Calculated properties

Formula	System	Theory	Remark	E_seg relative to a substitutional site in bulk Mo (negative if bound) [eV]
Au at the Σ3 (112)[1-10] symmetric tilt grain boundary of bcc Mo	solute on the Mo site 1.4 Å away from the interface plane, boundary area of 0.73 nm² per solute atom	r2SCAN	this method missed its lab check	-0.54